First-principles data

Ni₂P₂U (I4/mmm) by PBEsol+SOC -> average DOS within approximately ±0.4 eV of the Fermi level 1.325 states/eV per atom, largest on-site spin moment 1.158 Bohr magnetons, maximum absolute m_orb over all atomic sites 1.347 Bohr magnetons
Mo₂Sb₃ (C2/m), Bi dopant on a Sb site (site 3 of 3), sublattice concentration 1/18 by r2SCAN -> ΔE_sub 0.70 eV
MgNbCo2, (110) film, about 9 Å thick, with Ni for the outermost Co by r2SCAN -> magnetic moment per atom 0.16 μB/atom
CaAuCuGe2 (I-4m2) by PET-OMAD-S (machine-learned potential) -> elastic constant C44 6.73 GPa, Poisson's ratio (Hill) 0.411, aggregate compressional wave velocity V_P 3.551 km/s, speed of sound (shear waves, polycrystal) 1.383 km/s, elastic Debye temperature θ_D 176.5 K
AuCa₆Pt₅ (Immm), (001) surface plane, t_film = 14.7 Å by HSE06 -> workfunction 2.94 eV
NaRbS (P4/nmm), Pb dopant on a Na site, sublattice concentration 1/8 by HSE06 (remark: doubtful: it includes the strain energy of another functional's geometry) -> ΔE_sub 3.30 eV
MnPt₂Zn₈ (Immm) by PBEsol (remark: not the ground state) -> mean atomic volume 14.1 Å^3/atom
Co₆HfZn₅ (Cmmm), (010) surface plane, t_film = 6.1 Å by r2SCAN (remark: doubtful: the cells may be in different spin or electronic states, so their differences needn't come from the stated change) -> workfunction 4.56 eV
AuCdKS₂ (P2/c), (010) surface plane, t_film = 10.7 Å by HISS -> E_vac − E_VBM 5.85 eV
CaMgY₂, slab cut parallel to the (110) plane, thickness: approx. 8 Å, indexing: ordered cell, substitution: Na for outermost Ca by PBEsol -> average DOS within approximately ±0.2 eV of the Fermi level 1.378 states/eV per atom
PdSiZr (P31m), Ga dopant on a Si site (next to 6 Pd and 3 Zr), sublattice concentration 1/9 by PBEsol -> ΔE_sub 0.64 eV
Al₂NiPt (I4̄m2) by PBEsol -> average DOS within approximately ±0.4 eV of the Fermi level 0.268 states/eV per atom
As₄Ca₂NbNi₃ (C222), P dopant on an As site (site 3 of 3), sublattice concentration 1/12 by r2SCAN -> a-axis length 5.821 Å, b 5.835 Å, c-axis lattice parameter 10.06 Å, ⟨d_NN⟩ (dopant site, 5-fold coordination) 2.414 Å, relative change in volume per atom -0.878 %
Ag₂KRbTe₂ (P3̄m1), Co dopant on an Ag site, sublattice concentration 1/8 by MACE-MPA-0 (machine-learned potential) -> ΔE_sub 1.63 eV
InS (R3̄m), two-dimensional crystal, 3L by rVV10 -> E_vac − E_VBM 6.08 eV
MoTa₃W₂ (P2/m) by MACE-MPA-0 (machine-learned potential) -> polycrystalline shear modulus in the Voigt-Reuss-Hill approximation 92.82 GPa, Young's modulus (Voigt–Reuss–Hill average) 251.2 GPa, Poisson's ratio (Hill) 0.353, aggregate compressional wave velocity V_P 5.007 km/s, speed of sound (shear waves, polycrystal) 2.385 km/s, elastic Debye temperature θ_D 310.2 K
AlPtSr₂ (R3m), neutral vacancy on the Pt sublattice, 28-atom supercell by r2SCAN -> average DOS within approximately ±0.4 eV of the Fermi level 0.790 states/eV per atom
MgTe₂Zn (Pna2₁) by r2SCAN+D3(BJ)+SOC (remark: doubtful: it includes the strain energy of another functional's geometry) -> enthalpy of formation -0.76 eV per atom
MgOSc₃ (Pm3̄m) by PBEsol -> B_0 91 GPa
Ba₂BiKO (P4/mmm) by M08-SO -> calculated largest gap near E_F 2.402 eV, calculated energy gap between occupied and unoccupied states 2.402 eV
AgAl₃Y₄, slab cut parallel to the (110) plane, thickness ≈ 10 Å by PBEsol -> average DOS within approximately ±0.2 eV of the Fermi level 0.708 states/eV per atom
Br₆Cs₂Ge (Fm3̄m), (110) surface plane, t_film = 15.1 Å by HSE06 -> specific surface energy 0.08 J m⁻²
vacancy-ordered double perovskite Rb2SnBr6 (Fm-3m) by LDA -> enthalpy of formation -1.55 eV per atom
AuSiY (P6₃/mmc), Ga dopant on a Si site, sublattice concentration 1/8 by TM -> average DOS within approximately ±0.4 eV of the Fermi level 0.473 states/eV per atom
Tl2PdClBr3 (Amm2), (010) surface, 10.1 Å film by mBEEF -> E_vac − E_VBM 5.83 eV
AsHf₂ (P6̄2m), (101̄0) surface plane, t_film = 12.5 Å by PET-OMAD-S (machine-learned potential) -> specific surface energy 1.52 J m⁻²
BiBrSe (P6₃mc), two-dimensional crystal, 2L by r2SCAN+D3(BJ) (remark: doubtful) -> CBM depth below vacuum 5.18 eV
Cu₂Nb (P6₃/mmc), (101̄0) surface plane, t_film = 4.2 Å by PET-MAD-S 1.6 (machine-learned potential) -> specific surface energy 2.06 J m⁻²
Hg₂SeTe₄Zn₃ (R3m), (112̄0) surface plane, t_film = 4.4 Å by HISS (remark: doubtful: it includes the strain energy of another functional's geometry) -> specific surface energy 0.18 J m⁻²
BaNi₂O₈P₂ (R3̄), Si dopant on a P site, sublattice concentration 1/8 by PBEsol+DMFT (remark: not the ground state) -> highest long-lived on-site d-electron moment in the paramagnetic (PM) phase 1.864 Bohr magnetons, max. d-shell μ_inst 1.901 Bohr magnetons
Ni3Bi2Te2, (001) film, about 12 Å thick (on the ordered crystal's own axes), with P for the outermost Bi by PBEsol -> ⟨d_NN⟩ 2.450 Å, geometric thickness (center to center of the outermost atoms) 9.048 Å, nearest-neighbor distance between a substituted site and the rest of the film 2.277 Å
Bi₂Ge₂Se₅ (Cm), (010) surface plane, t_film = 5.7 Å by PBEsol -> E_vac − E_VBM 4.59 eV